Simulation summary

VGe3S8 [Immm] was studied in r2SCAN (remark: not the ground state; doubtful), where its mean nearest-neighbour (NN) distance of germanium for a coordination number of 6 equals 2.418 Å. Within r2SCAN, TiGeO4 [Pmma] (2 + 2 superlattice) is found to have a mean nearest-neighbour (NN) distance of germanium for a coordination number of 6 of 1.895 Å. Within r2SCAN, Zn2Sn2GeO8 [C2] is found to have a mean nearest-neighbour (NN) distance of germanium for a coordination number of 6 of 1.920 Å and a mean nearest-neighbour (NN) distance of tin for a coordination number of 6 of 2.069 Å.